DFT results

Formula & Case & Method & Remark & Result \\
\hline
amorphous gallium-zinc oxide (2:1 Ga:Zn) & Zn atom (bonded to 3 O and 1 H; to 4 O without the defect; 1.90 Å from the defect) at interstitial H (charge -1; as H on metal; nearest metals Ga at 1.6 Å, Zn at 1.9 Å, Ga at 3.0 Å, Ga at 3.3 Å and Ga at 3.6 Å) & HSE06 on r2SCAN geometries & such values missed their lab check; a learned potential made the glass; usually not the lowest form at this charge; includes a lasting rearrangement of the glass & ⁶⁷Zn C_Q 35.5 MHz \\
amorphous phase of In-Ga-Zn-O with 1:1:4 cation stoichiometry & Zn atom (neighbours O at 1.88, 2.01 and 2.02 Å; H at 1.63 Å; nearest metal Zn at 2.72 Å; 1.63 Å from the defect) at an O vacancy with one H 3.4 Å away (charge -1; as H on metal; the missing O was bonded to 1 Ga and 2 Zn; the metals nearest to the vacant site are Zn at 1.6 Å, Zn at 1.7 Å, Zn at 2.1 Å, Zn at 2.2 Å and Zn at 3.3 Å) & r²SCAN & such values missed their lab check; a learned potential made the glass; it may ionize in a larger cell; metals trap two of the electrons, and in HSE06 such forms are almost never as stable as charge +1; includes a lasting rearrangement of the glass & ⁶⁷Zn C_Q 17.8 MHz; asymmetry η$_{Q}$ of the quadrupole coupling tensor 0.83 \\
amorphous Ga-Zn oxide (Ga:Zn = 1:5) & Zn atom (bonded to 5 O; 3.90 Å from the defect) at an O vacancy (charge 0; the missing O was bonded to 2 Ga and 1 Zn; nearest metals Ga at 1.5 Å, Ga at 1.5 Å, Zn at 2.1 Å, Zn at 3.0 Å and Zn at 3.4 Å) & HSE06 on r2SCAN geometries & such values missed their lab check; a learned potential made the glass; the sign means little, as η is near 1 & ⁶⁷Zn C_Q -18.5 MHz \\
amorphous gallium-zinc oxide (1:2 Ga:Zn) & Zn atom (bonded to 4 O; 3.79 Å from the defect) at an O vacancy holding two H (charge +2; as one H on metal and a hydroxyl; the missing O was bonded to 2 Ga and 1 Zn; nearest metals Ga at 1.9 Å, Ga at 1.9 Å, Ga at 2.9 Å, Zn at 3.0 Å and Zn at 3.3 Å) & LAK on r2SCAN geometries & such values missed their lab check; a learned potential made the glass; the sign means little, as η is near 1 & ⁶⁷Zn C_Q -16.3 MHz \\
amorphous gallium-zinc oxide (1:1 Ga:Zn) & Zn atom (bonded to 4 O; 2.98 Å from the defect) at interstitial H (charge -1; as a hydroxyl; nearest metals Zn at 2.4 Å, Zn at 2.5 Å, Ga at 2.6 Å, Zn at 2.7 Å and Ga at 2.9 Å) & LAK on r2SCAN geometries & such values missed their lab check; a learned potential made the glass; metals trap two of the electrons & ⁶⁷Zn C_Q 29.4 MHz \\
amorphous InGaZnO4 (cooled at 3 K/ps) & Zn atom (with a share of the trapped electrons; neighbours O at 2.06 and 2.08 Å; nearest metal Zn at 2.53 Å; 1.34 Å from the defect) at an O vacancy with one H 3.4 Å away (charge -1; as H on metal; the missing O was bonded to 2 Ga and 2 Zn; the metals nearest to the vacant site are Zn at 1.3 Å, Zn at 1.6 Å, Ga at 2.3 Å, In at 2.8 Å and Ga at 3.2 Å) & HSE06 on r2SCAN geometries & such values missed their lab check; a learned potential made the glass; it may ionize in a larger cell; metals trap two of the electrons, and in HSE06 such forms are almost never as stable as charge +1; the sign means little, as η is near 1 & ⁶⁷Zn C_Q 23.4 MHz; asymmetry η$_{Q}$ of the quadrupole coupling tensor 0.97 \\
amorphous phase of In-Ga-Zn-O with 2:1:3 cation stoichiometry & Zn atom (bonded to 5 O; to 4 O without the defect; 2.22 Å from the defect) at interstitial H (charge -1; as a hydroxyl; nearest metals Zn at 2.2 Å, In at 2.4 Å, In at 2.6 Å, Zn at 2.7 Å and Zn at 2.8 Å) & HSE06 on r2SCAN geometries & such values missed their lab check; a learned potential made the glass; it may ionize in a larger cell; metals trap two of the electrons, and in HSE06 such forms are almost never as stable as charge +1 & ⁶⁷Zn C_Q -16.5 MHz \\
amorphous phase of In-Ga-Zn-O with 1:3:6 cation stoichiometry & Zn atom (bonded to 4 O; 3.96 Å from the defect) at an O vacancy holding two H (charge 0; as two H on metals; the missing O was bonded to 2 Ga and 1 Zn; nearest metals Ga at 1.8 Å, Ga at 1.9 Å, Zn at 2.5 Å, Ga at 2.6 Å and Zn at 3.2 Å) & r²SCAN & such values missed their lab check; a learned potential made the glass & ⁶⁷Zn C_Q -35.4 MHz; asymmetry η$_{Q}$ of the quadrupole coupling tensor 0.59 \\
amorphous In-Zn oxide (In:Zn = 1:2) & Zn atom (bonded to 4 O; 3.28 Å from the defect) at an O vacancy with one H 3.9 Å away (charge -1; as H on metal; the missing O was bonded to 1 In and 3 Zn; the metals nearest to the vacant site are In at 1.7 Å, Zn at 1.8 Å, In at 2.4 Å, In at 2.5 Å and Zn at 3.2 Å) & HSE06 on r2SCAN geometries & such values missed their lab check; a learned potential made the glass; it may ionize in a larger cell; metals trap two of the electrons, and in HSE06 such forms are almost never as stable as charge +1; includes a lasting rearrangement of the glass & ⁶⁷Zn C_Q -28.6 MHz \\
amorphous In-Ga-Zn oxide (In:Ga:Zn = 5:1:3) & Zn atom (bonded to 4 O; 3.76 Å from the defect) at an O vacancy holding one H (charge +1; as H on metal; the missing O was bonded to 4 In; nearest metals In at 2.0 Å, In at 2.0 Å, In at 2.3 Å, In at 3.6 Å and In at 3.6 Å) & HSE06 on r2SCAN geometries & such values missed their lab check; a learned potential made the glass; the sign means little, as η is near 1 & ⁶⁷Zn C_Q 19.4 MHz \\
amorphous phase of In-Ga-Zn-O with 2:3:1 cation stoichiometry & Zn atom (bonded to 4 O; to 5 O without the defect; 3.03 Å from the defect) at interstitial H (charge -1; as a hydroxyl; nearest metals In at 2.3 Å, Ga at 2.5 Å, Ga at 2.6 Å, Ga at 2.7 Å and Zn at 3.0 Å) & LAK on r2SCAN geometries & such values missed their lab check; a learned potential made the glass; metals trap two of the electrons, and in HSE06 such forms are almost never as stable as charge +1; includes a lasting rearrangement of the glass & ⁶⁷Zn C_Q 25.7 MHz \\
amorphous phase of In-Ga-Zn-O with 3:1:2 cation stoichiometry & Zn atom (bonded to 6 O; 3.48 Å from the defect) at an O vacancy holding one H (charge -1; as H on metal; the missing O was bonded to 1 In and 2 Zn; nearest metals Zn at 1.8 Å, In at 1.9 Å, Zn at 1.9 Å, In at 3.1 Å and Ga at 3.5 Å) & r²SCAN & such values missed their lab check; a learned potential made the glass; it may ionize in a larger cell; metals trap two of the electrons, and in HSE06 such forms are almost never as stable as charge +1; the sign means little, as η is near 1 & ⁶⁷Zn C_Q -9.1 MHz; asymmetry η$_{Q}$ of the quadrupole coupling tensor 0.94 \\
amorphous phase of In-Ga-Zn-O with 1:2:1 cation stoichiometry & Zn atom (bonded to 5 O; 3.99 Å from the defect) at interstitial H (charge +1; as a hydroxyl; nearest metals Ga at 2.5 Å, Ga at 2.5 Å, Zn at 2.9 Å, In at 3.0 Å and In at 4.0 Å) & HSE06 on r2SCAN geometries & such values missed their lab check; a learned potential made the glass; includes a lasting rearrangement of the glass & ⁶⁷Zn C_Q 15.2 MHz \\
amorphous indium-zinc oxide (1:5 In:Zn) & Zn atom (bonded to 4 O; 3.05 Å from the defect) at interstitial H (charge +1; as a hydroxyl; nearest metals Zn at 2.4 Å, Zn at 2.4 Å, Zn at 2.5 Å, Zn at 2.8 Å and Zn at 2.8 Å) & r²SCAN & such values missed their lab check; a learned potential made the glass & ⁶⁷Zn C_Q 29.2 MHz; asymmetry η$_{Q}$ of the quadrupole coupling tensor 0.59 \\